Q: What does hybrid DFT (HSE06) give for TiNb2Sn [Ama2, #40]?
A: The computed band gap is 0.0 eV.